Computed values

- CoNi5 (P2/m): LAK net magnetic moment μ 0.94 μB per atom
- CaCu2SiSe3Te (Ama2, orthorhombic): PET-MAD-S 1.6 (machine-learned potential) formation energy -0.72 eV/atom
- Zr6MoWN12 (Cm, monoclinic), ε_[010] = +1.5%, uniaxial: PBEsol strain energy per atom 2.645 meV/atom, stress along the uniaxial loading direction (positive for tension) 4.787 GPa
- C10H9N3 (P-1, triclinic), under 2 GPa pressure: DD-RSH-CAM calculated lowest direct band-gap energy E_dir 4.864 eV